Computed values

1. InSe3 [Cmcm]: r²SCAN+D3(BJ) density of states within about 0.2 eV of the Fermi energy 0.335 states/eV per atom
2. hexagonal zirconium ruthenium phosphide, -0.5% biaxial strain in the (11-20) plane: r2SCAN (remark: doubtful: the average over energy may be far from the value at the Fermi level itself, and can even change the other way) density of states within about 0.2 eV of the Fermi energy 0.608 states/eV per atom